1. a regular Si-O bond near the interface of orthorhombic Hf0.5Zr0.5O2(100) on amorphous SiO2, 0.1 Å into the amorphous SiO2 from interface 2, total charge 0, reaction: among the atoms of Si-O + H2, a step that breaks Si-O and H-H and forms Zr-O, Si-H and O-H: HISS + transition-state theory with a kT/h prefactor (remark: one path at one site in one model; a more direct path may be much lower; not checked against measurements) decadic logarithm of the forward rate constant in 1/s, corrected for zero-point energy, at 125 °C -23.8, decadic logarithm of the forward rate constant in 1/s, corrected for zero-point energy, at 400 °C -8.6, log10 of the ZPE-corrected reverse rate constant in s⁻¹ at 125 °C 2.3, log10 of the ZPE-corrected reverse rate constant in s⁻¹ at 400 °C 6.9
2. a-ZnSnO3, reaction Zn-O + H2O → Zn-OH + H-O of one molecule with one Zn-O bond, Zn–O scission at a site chosen as representative, 2.06 Å bond, target Zn bound to 4 O, leaving-group O shared by 3 Zn and 1 Sn at 86°, 109° and 118° to the cleaved bond: transition-state theory on r2SCAN+rVV10 (remark: not checked against measurements; a learned potential made the glass; other bonds change too; may be several orders of magnitude too high; the search is unsure in glasses with a metal; no tunnelling or back reaction) log₁₀ of the pseudo-first-order rate constant per bond in s⁻¹, in equilibrium with gas at 1 bar and 25 °C -12.0
3. reduced-density amorphous InGaZnO4 (ρ = 4.75 g cm⁻³), In atom (neighbours O at 2.11, 2.12, 2.15, 2.16 and 2.21 Å; nearest metal Ga at 3.00 Å; 5.48 Å from the defect) at an O vacancy holding one H (charge 0; as H on metal; the missing O was bonded to 2 In and 1 Zn; nearest metals In at 1.6 Å, Zn at 2.4 Å, In at 2.4 Å, Ga at 3.0 Å and In at 3.7 Å): DFT (r2SCAN) (remark: not checked against measurements; a learned potential made the glass; it may ionize in a larger cell; this method's Ga and In couplings were 30 to 70% too small in two measured radicals; the isotropic part lacks core polarization; this form is never the stable one in HSE06) isotropic part of the ¹¹⁵In hyperfine tensor 177 MHz, principal hyperfine parameter Aii of ¹¹⁵In (smallest in magnitude) 173 MHz, principal hyperfine parameter Aii of ¹¹⁵In (second largest in magnitude) 174 MHz, largest-magnitude principal value of the ¹¹⁵In hyperfine tensor 184 MHz
4. α-cristobalite SiO2(101) with 4.9 single silanols per nm², reaction O-SiHCl2* + H2O → O-SiCl2(OH)* + H2 (co-reactant's ligand exchange; following O-H* + SiHCl3 → O-SiHCl2* + HCl; the grafted Si is bonded to one O of the surface), 1.63 nm² cell: r2SCAN+rVV10 saddle-point distance R(Si···O) of the bond formed in the reaction 1.69 Å, saddle-point distance R(H···O) of the bond formed in the reaction 1.06 Å, H–H separation in the transition state (bond formed in the reaction) 1.14 Å, transition-state O-H bond length, shorter of the two bonds broken 1.11 Å, interatomic O-H distance at the TS for the longer of two bonds that break 1.44 Å, TS bond length of the scissile Si-H bond 1.61 Å
5. bare GaAs(110) following bromine adsorption, 11.8 × 10¹⁴ cm⁻² Br added, removal of one surface atom as AsBr3(g), 1.35 nm^2 surface supercell: RPBE//r2SCAN+rVV10 (remark: not checked against measurements; a rebuilt layer, which a real surface needn't reach; an upper bound) lowest-energy removal cost among the sites examined, any ligands taken off the surface 0.37 eV
6. gaseous GeFCl2, name: dichlorofluorogermyl radical: binary-encounter-Bethe (BEB) theory on G0W0 levels//ωB97X-D3(BJ) (remark: this method missed its lab check) maximum total EI cross section 10.5 Å²
7. wurtzite BeO (#186), Pt_i defect, lowest-energy state along the hop path: hybrid DFT (HSE06) (remark: a rival form or path lies close; not checked against measurements) lowest principal elastic dipole moment at charge 0 (positive sign: defect expands the lattice) 30.3 eV, intermediate eigenvalue of the elastic dipole tensor in charge state 0 (positive for lattice expansion) 31.5 eV, largest eigenvalue of the defect force-dipole tensor at charge 0 (positive when the defect expands the lattice) 47.0 eV
8. Si, O_i-Te_Si pair, total spin moment of 1 μB in the +1 charge state and 0 μB in the 0 charge state: DFT (r2SCAN) (remark: depends on the cell's size; such values missed their lab check) FWHM at 0 K of the luminescence from electron capture by a centre of charge +1 0.03 eV, free-to-bound emission linewidth at 0 K (hole capture in charge state 0) 0.04 eV
9. isolated Au adatom on the bare NiAl(110) surface: transition-state theory on rev-vdW-DF2 with r2SCAN+rVV10's prefactor (remark: the same calculation in r2SCAN+rVV10 missed its lab check on barriers) Γ_hop per path in the easiest direction at 25 °C 1.7e+07 s⁻¹, Γ_hop per path in the easiest direction at 100 °C 1.6e+08 s⁻¹, Γ_hop per path in the easiest direction at 250 °C 2.1e+09 s⁻¹, Γ_hop per path in the easiest direction at 400 °C 8.7e+09 s⁻¹
10. a Ga vacancy near the interface of pseudomorphic In0.5Ga0.5As on InP(001), 2.3 Å into the In0.5Ga0.5As from interface 1, at a site bonded to 4 As: hybrid DFT (HSE06) (remark: one site in one model; shallow levels aren't counted; the defect moves or rebonds away from this site) stable charge state for EF from EV to EC in In0.5Ga0.5As 1 e
11. Ta(110) + 4.9 Cl nm⁻² (terrace), etch step *TaO + *Cl → TaOCl(g) (the Ta is an adatom, and takes Cl from the terrace), 1.23 nm^2 surface supercell: RPBE//r2SCAN+rVV10 (remark: not checked against measurements; its electronic state is in doubt) E_rxn to the adsorbed product (lowest-energy configuration found) -0.42 eV
12. β-Ga2O3 (C2/m), Ta on Ga's site, on the Ga site with 6 O neighbours at a mean 2.00 Å, net spin 0 μB at charge +2 and 1 μB at charge +1: DD-r2SCAN total mass-weighted distortion ΔQ (+2/+1) 1.83 amu^½ Å, maximum atomic displacement between charge states +2 and +1 0.14 Å
13. RuCp2/purge/O3/purge/H2/purge sequence for thermal ALD of Ru on Ru(10-11), doses: 10 Pa for 2 s then 100 Pa for 10 s then 100 Pa for 10 s, with 5 s purges: a mean-field microkinetic model on optB88-vdW//rev-vdW-DF2 (worse than guessing on published processes) (remark: this model missed its lab check; the model has no sink for the precursor's carbon, so any that stays limits growth; no growth of Ru; that may be false, as this functional puts deposition too far uphill) net GPC (Ru, 100 °C) 0.00 atoms/nm²
14. Rh (#225), fluorine atoms randomly occupying rhodium lattice sites, c = 2.9/100 per lattice site: LDA on PBEsol geometries (remark: many defects may have changed form on relaxing) electronic density of states at the Fermi energy, N(EF) 1.2 states/(eV atom)
15. Zn2SnO4 (P4122) with Ti replacing 25% of the Sn atoms, i.e. 3.1×10²¹ Ti atoms per cm³, neutral dopants in a periodic supercell, undoped r2SCAN lattice parameters, without SOC: DFT (r2SCAN) (remark: not checked against measurements) VBM shift upon doping, with host-core alignment 0.006 eV, remaining spectral weight at the top of the valence band 96 %, Ti-projected weight of the valence-band edge 0.4 %, energy shift of the bottom of the conduction band on doping, with the cores of the host atoms lined up 0.337 eV, remaining spectral weight at the bottom of the conduction band 90 %, proportion of the CBM wavefunction residing on Ti 1.3 %
16. MoSi2 (#139), diffusion of interstitial antimony: optB86b-vdW on r2SCAN geometries (remark: not checked against measurements) migration barrier within the (001) plane 2.75 eV, upper bound on the migration barrier for three-dimensional diffusion 3.82 eV